{"formula": "HfNbCN", "sg": "I41md", "xc": "r2SCAN", "electronic density of states near the Fermi level (within about 0.2 eV) [states/eV per atom]": 0.280}
{"formula": "CaLiAs", "sg": "I4/mmm", "xc": "PBEsol", "electronic density of states near the Fermi level (within about 0.2 eV) [states/eV per atom]": 0.192, "Hill-averaged shear modulus GH [GPa]": 26.81, "Young's modulus E in the Hill approximation [GPa]": 66.85, "elastic stiffness c11 [GPa]": 88.92, "elastic stiffness c12 [GPa]": 33.92, "elastic stiffness c13 [GPa]": 13.85}
{"formula": "TiTaMnIr", "sg": "F-43m", "xc": "rMS-RPBEl", "electronic density of states near the Fermi level (within about 0.2 eV) [states/eV per atom]": 0.881, "mean carrier speed at the Fermi energy [10⁵ m/s]": 3.111, "maximum atom-resolved spin moment [μB]": 0.000}
{"formula": "Co₅As", "sg": "Cmmm, No. 65", "xc": "WC", "electronic density of states near the Fermi level (within about 0.2 eV) [states/eV per atom]": 1.024, "spin polarisation near the Fermi level [%]": -34.06, "maximum atom-resolved spin moment [μB]": 1.436}
{"formula": "B19 CdAu", "sg": "Pmma, No. 51", "xc": "HLE17", "electronic density of states near the Fermi level (within about 0.2 eV) [states/eV per atom]": 0.278, "mean carrier speed at the Fermi energy [10⁵ m/s]": 13.59}
{"formula": "RbBC", "sg": "P6₃/mmc, No. 194", "xc": "TM", "electronic density of states near the Fermi level (within about 0.2 eV) [states/eV per atom]": 0.057}
{"formula": "BaLiSn", "sg": "P6₃/mmc, No. 194", "xc": "HSEsol+SOC", "electronic density of states near the Fermi level (within about 0.2 eV) [states/eV per atom]": 0.890}
{"formula": "CaNi2As2", "sg": "I4/mmm", "xc": "SCAN", "electronic density of states near the Fermi level (within about 0.2 eV) [states/eV per atom]": 0.481}
{"formula": "ScZnGaSi", "sg": "Pmmm", "xc": "WC+SOC", "electronic density of states near the Fermi level (within about 0.2 eV) [states/eV per atom]": 0.394, "mean carrier speed at the Fermi energy [10⁵ m/s]": 6.527}
{"formula": "TaVMoS6", "sg": "P3m1", "xc": "HSE06+D3(BJ)", "electronic density of states near the Fermi level (within about 0.2 eV) [states/eV per atom]": 0.198, "spin polarisation near the Fermi level [%]": 9.71, "maximum atom-resolved spin moment [μB]": 1.244}
{"formula": "HfAg5", "sg": "P-62m", "xc": "r2SCAN", "electronic density of states near the Fermi level (within about 0.2 eV) [states/eV per atom]": 0.608, "ħω_p (directional average) [eV]": 4.982, "ħω_p,ab [eV]": 5.005, "c-axis unscreened plasma energy [eV]": 4.937, "directionally averaged resistivity–mean free path product [10⁻¹⁶ Ω m²]": 11.06, "ρ0λ within the basal plane [10⁻¹⁶ Ω m²]": 11.48}
{"formula": "NbCoNiAl", "sg": "F-43m", "xc": "r2SCAN", "electronic density of states near the Fermi level (within about 0.2 eV) [states/eV per atom]": 0.681, "mean carrier speed at the Fermi energy [10⁵ m/s]": 2.941, "spin polarisation near the Fermi level [%]": -51.83, "maximum atom-resolved spin moment [μB]": 1.445}